DFT results

According to HSE06, interstitial O near the interface of SiO2 on the polar faces of Al0.25Ga0.75N (2.4 Å into the Al0.25Ga0.75N from interface 2, the N face, (000-1), of Al0.25Ga0.75N against SiO2, bonded to 2 Al + 2 Ga at charge +2, bonded to 2 Al + 1 Ga at charge -2) (remark: one site in one model; a metastable level; includes a wider rearrangement of the stack; the defect moves or rebonds away from this site; its depth differs with its charge; this method missed its lab check; includes rebonding) has a position of the vertical +1 → 0 level above the top of the valence band of Al0.25Ga0.75N of 3.06 eV, a reorganization energy in the final charge state, q = +1 → 0 of 1.62 eV and a ΔQ = (Σ mi ΔR_i²)^½ between charge states +1 and 0 of 13.2 amu^½ Å.